Simulation summary

Task: estimate the r2SCAN+rVV10 result for a surface Cu atom (bonded to 9 Cu, and to C of the adsorbate; level with the adsorbate-free surface's top heavy atom) beside intact adsorbed HCHO on adsorbate-free Cu(111) (surface concentration Γ = 1.14 nm⁻²).
Answer: d_min(Cu–Cu) 2.45 Å, longest Cu–Cu bond length 2.65 Å and surface–adsorbate Cu–C bond length 2.04 Å